First-principles data

r²SCAN predicts that Ba2V2OSe2F2 in I4/mmm has an enthalpy of formation of -2.66 eV per atom.

r2SCAN+U predicts that Li2PbNiO4 in Imma has an enthalpy of formation of -1.53 eV per atom.

r²SCAN predicts that Mg6MnGa2 in Cm has an enthalpy of formation of -0.04 eV per atom.

r²SCAN predicts that triclinic CuMg2(PO4)2 in P-1, No. 2 has an enthalpy of formation of -2.47 eV per atom.

r²SCAN gives tetragonal Hf2PtZn in P4/mmm, No. 123 an enthalpy of formation of -0.62 eV per atom.

r²SCAN predicts that cubic Li3Au in Fm-3m, No. 225 has an enthalpy of formation of -0.39 eV per atom.

r²SCAN gives tetragonal Ca5Y in P4/mmm, No. 123 an enthalpy of formation of 0.05 eV per atom.

r²SCAN predicts that tetragonal Ca2CuGa7 in P-4m2, No. 115 has an enthalpy of formation of -0.42 eV per atom.

r2SCAN+U gives CoBPO4(OH)2 in P3121 an enthalpy of formation of -1.99 eV per atom.

r²SCAN predicts that tetragonal NbRhPdAu in I-4m2, No. 119 has an enthalpy of formation of -0.38 eV per atom.

r2SCAN+rVV10 predicts that SrZrSb2 in R-3m has an enthalpy of formation of -1.01 eV per atom.

r²SCAN predicts that trigonal PtAu2 in P-3m1, No. 164 has an enthalpy of formation of 0.01 eV per atom.

r²SCAN predicts that rhombohedral Li4MnNp3Se8 in R-3m, No. 166 has an enthalpy of formation of -1.57 eV per atom.

r²SCAN predicts that cubic Na6ZnCl8 in Fm-3m, No. 225 has an enthalpy of formation of -1.95 eV per atom.

r2SCAN+U gives rhombohedral AgNiF3 in R-3c, No. 167 an enthalpy of formation of -1.86 eV per atom.

r²SCAN gives PuIn3 in Pm-3m an enthalpy of formation of -0.43 eV per atom.